1. thermal ALD of Co on Co(0001) from Co(Me-amd)2, then O2, doses: 10 Pa for 2 s then 100 Pa for 10 s, with 5 s purges, Me-amd: N,N'-dimethylacetamidinate: a mean-field microkinetic model on rev-vdW-DF2 (worse than guessing on published processes) (remark: this model missed its lab check; the growth of metal is probably false, as such processes give oxides; may miss an oxide, with no Hubbard U; the model has no sink for the precursor's carbon, so any that stays limits growth; saturation is unsure, as dense layers rebuild the surface; self-limited growth) net Co loading per cycle at T = 300 °C 2.3 atoms/nm², net Co loading per cycle at T = 400 °C 4.7 atoms/nm²
2. thermal ALD of CoSi2 on Co/Si-terminated CoSi2(110) from CoCl2, then SiCl4, then H2, doses: 10 Pa for 2 s then 100 Pa for 10 s then 100 Pa for 10 s, with 5 s purges: a mean-field microkinetic model on RPBE//rev-vdW-DF2 (worse than guessing on published processes) (remark: this model missed its lab check; growth may be false or begin too cold, as the functionals may put it too far downhill; growth from the precursor alone may be false; some by-products' volatility is assumed; no growth of CoSi2) net Co loading per cycle at T = 100 °C 0.0098 atoms/nm², net Si loading per cycle at T = 100 °C 0.00 atoms/nm², net Co loading per cycle at T = 200 °C 0.0076 atoms/nm², net Si loading per cycle at T = 200 °C 0.00 atoms/nm², net Co loading per cycle at T = 300 °C 0.013 atoms/nm², net Si loading per cycle at T = 300 °C 0.00 atoms/nm²